4H-SiC (P63mc) (started as P63mc) was studied in LDA (remark: doubtful: it includes the strain energy of another functional's geometry), where its energy relative to the P3m1 structure equals -0.14 meV/atom.
NaSbTe2 (P4/mmm) was studied in BLYP, where its energy relative to the P3m1 structure equals 54.58 meV/atom.
Within Tersoff (force field), zinc-blende Si0.5Ge0.5 is found to have an energy relative to the P3m1 structure of 0.43 meV/atom.
Within r2SCAN, ordered ZnS0.5Se0.5 (P-4m2) is found to have an energy relative to the P3m1 structure of -6.03 meV/atom.